1. clean copper (111) surface, trihydrido(trimethylamine)aluminium adsorbed on a full inhibitor layer of butanethiol (bound by BuSH → C4H9S* + ½ H2; 6.1 per nm²), less one molecule per cell,, 1.48 nm² supercell, gas pressure 10 Pa: transition-state theory on r2SCAN+rVV10 (remark: not checked against measurements; it binds more strongly between the inhibitors; rates may be too high at low temperature; with estimated vibrations) log10 of the equilibrium fractional coverage by the intact molecule, ignoring reactions (250 °C) -9.2
2. a-HfO2 with an OH site density of 6.7 sites/nm², trichloro(cyclopentadienyl)hafnium adsorbed on a full inhibitor layer of butanethiol (bound by BuSH + OH* → C4H9S* + H2O; 3.3 per nm²), less one molecule per cell,, 1.19 nm² periodic slab model: optB88-vdW//r2SCAN+rVV10 (remark: not checked against measurements; one patch of a glass that a learned potential made) molecular adsorption energy (negative if bound) -1.55 eV
3. bare C54 TiSi2(001) surface, reaction C2H3O2* + H2 → AcOH + H* at a full inhibitor layer of acetic acid (bound by AcOH → C2H3O2* + H*; 3.2 per nm²), 1.57 nm² periodic slab model: r2SCAN+rVV10 (remark: this method missed its lab check on layers' densities and losses; other bonds change too; the saddle covers only part of the step; the slab has a lower form) activation barrier (from the adsorbed state) 0.93 eV, transition-state energy (relative to the separated reactants) 0.83 eV, largest barrier from a minimum on the path itself 0.98 eV
4. amorphous Si3N4 with surface densities of 4.3 NH2 and 4.3 NH per nm², H2O adsorbed on a full inhibitor layer of 1,2,4-triazole (bound by triazole + NH2* → C2H2N3* + NH3; 3.4 per nm²), 1.16 nm² periodic slab model: r2SCAN+rVV10 (remark: one patch of a glass that a learned potential made; the slab has a lower form) shortest distance from the molecule's O to the surface's Si 2.13 Å, shortest distance from the molecule's H to the surface's N 1.82 Å, elongation of the molecule's most stretched O-H bond on adsorption 3 %, net Bader charge of the adsorbed molecule -0.02 e